Computed values

Compound	Symmetry	System	Functional	Remark	Conduction-band effective mass [mₑ]
Mo2S3Se	Pm	sheet, 2 layers	LDA	doubtful	0.63
PbSnSTe	R3m, #160	-	PBE	doubtful: the gap is so narrow that the bands may be inverted	0.12
ordered MoSe0.5Te1.5	Pmm2, #25	-	LDA+SOC	-	0.58
Li2TaNbO6	R-3, #148	-	PBEsol	-	0.60
SnPtS2Se2	Pm	sheet, 3 layers	LDA	doubtful	0.92
ScTaO4	I41md	-	PBE	-	0.90
Pb2TiSnO6	Amm2	-	LDA	-	0.42
HfSnO4	Pmma	-	r2SCAN	-	0.76
HfZrTiGeO8	P2, #3	-	r2SCAN	doubtful	1.27
Mg4SnSiO8	F-43m, #216	-	r2SCAN	-	0.36
Sn2Ge2Te3Se	Cm, #8	-	PBE	doubtful: the gap is so narrow that the bands may be inverted	0.24
MgZnCd2O4	Amm2	-	PBE	-	0.12
BiSbTe3	R3m, #160	2D sheet, 1 ML	PBE+rVV10L	-	0.09
SnPtS4	P2/m	-	r2SCAN+rVV10	-	0.48
SnGeSi10	Pm	-	optB88-vdW	doubtful: the gap is so narrow that the bands may be inverted	0.31
HfSnGeSi3N8	Pm	-	vdW-DF	-	0.39